DFT results

According to PET-OMAD-S (machine-learned potential), BaSr3S4 in Pm-3m has an isotropic shear modulus μ (Hill approximation) of 29.65 GPa, a Young's modulus (Voigt–Reuss–Hill average) of 74.10 GPa, an ω_max(Γ) of the simulation cell of 228.2 cm⁻¹, a SrS–BaS mixing energy (Fm-3m endmembers as reference) of 28.17 meV per atom, a ν (Hill average) of 0.250 and a longitudinal sound velocity v_l (polycrystalline) of 4.772 km/s.
At the HSE06@PBE level, a sheet of 3R-MoS2 in R3m (2 layers) shows a calculated bandgap energy of 1.8 eV.
According to DFT-PBE, the Se_F defect in rutile NiF2 in P42/mnm (under -0.8% of biaxial strain in the (001) plane, 1 in 16) has a net spin magnetisation per cell of 1 μB and a maximum local spin moment of 1.650 μB.
At the RPBE level, a (100) film of ZrO2 (about 8 Å thick, with Se for the outermost O) shows a VBM depth below vacuum of 6.3 eV.
At the DFT (LDA) level, a sheet of GaSe in P-6m2 (4 layers) shows a conduction band minimum below the vacuum level of 4.2 eV. Measurements on GaSe (phase not stated) find an electron affinity of 3.35 eV.
According to DFT-PBE, Al substituting for Cd in CdHgSe2 in P3m1 (1 in 9) has a calculated HOMO-LUMO gap of 0.000 eV.
At the PBE+D3(BJ) level, La2OS2 (010) in Pnma (8.1 Å film) shows a VBM depth below vacuum of 4.1 eV.
At the DFT-PBE level, ScNbSi4 in Amm2 (remark: doubtful) shows a DOS within ~0.2 eV of E_F of 0.202 states/eV per atom.
According to rev-vdW-DF2, a sheet of HfSeTe in P3m1 (3 layers) has an electronic density of states at the Fermi level N(E_F) of 0.240 states/eV per atom.
At the DFT-r2SCAN level, face-centered cubic Ag shows an a of 4.105 angstrom. In experiments on it, a = 4.09 Å (fcc).
At the PBE+D3(BJ) level, a sheet of Mo3SSe4Te in Cm (2 layers) shows a cleavage energy E_cl of 0.6 J/m^2.
According to AM05, a neutral O vacancy (site 2 of 4) in Ti2GeSiO8 in C2 (24-atom cell) has a calculated largest gap near E_F of 2.628 eV and a calculated HOMO-LUMO gap of 2.628 eV.
According to WC, a sheet of Fe2PCl (remark: doubtful: differences from other cells or methods may come from unequal k-meshes, smearings or other settings) has a maximum local spin moment of 2.061 μB.
According to DFT-PBEsol, TaSnTe4 in P2/m has a DOS within ~0.2 eV of E_F of 0.426 states/eV per atom.
At the SCAN level, the As_Tl^{×} defect in Tl3AsSe3 in R3m (28-atom cell, from the pure elements) (remark: doubtful: it includes the strain energy of another functional's geometry) shows a defect formation energy of 2.1 eV.
According to AM05, MgAl4 (001) in C2/m (18.7 Å film) has an electron work function of 4.0 eV.
At the DFT-r2SCAN level, the As_Se defect in Mg2CdSe2S in Cmc21 (25% As) shows an a of 12.76 angstrom, a lattice parameter b of 7.297 angstrom, a c of 6.703 angstrom, an average distance from the dopant site to its 4 nearest neighbors of 2.623 angstrom and a volumetric strain based on volume per atom of 0.426 %.
According to DFT-PBE, the (110) surface of ZrTiSi4 in C2/m (10.5 Å film) has a DOS within ~0.2 eV of E_F of 0.409 states/eV per atom.
At the DFT-r2SCAN level, HfZr2N3 (110) in I4/mmm (4.5 Å film) shows an electron work function of 2.5 eV.
According to DFT-r2SCAN, TiSi (010) in Cmmm (12.3 Å film) has a surface energy of 1.2 J/m^2.
According to RPBE, W3Ge2Si4 (010) in C2/m (9.2 Å film) (remark: doubtful: it includes the strain energy of another functional's geometry) has a surface energy of 1.9 J/m^2.
According to DFT-PBE, a neutral Sb vacancy (next to 3 Al and 1 Ga) in Ga2AlPSb2 in P3m1 (24-atom cell) has an average outward movement of the atoms coordinating the defect site of -0.190 angstrom and a maximum host-atom displacement of 0.852 angstrom.
At the PBEsol+D3(BJ) level, the V_As^{×} defect (site 2 of 7) in In2Ga5As7 in P1 (28-atom cell) shows a calculated HOMO-LUMO gap of 0.000 eV.
At the optB88-vdW level, the As_i^{×} defect in CoCdAs in P4/nmm (24-atom cell) shows a DOS within ~0.4 eV of E_F of 0.604 states/eV per atom, a spin polarization near the Fermi level of -1.46 %, a net spin magnetisation per cell of 0.471 μB and a maximum local spin moment of 0.079 μB.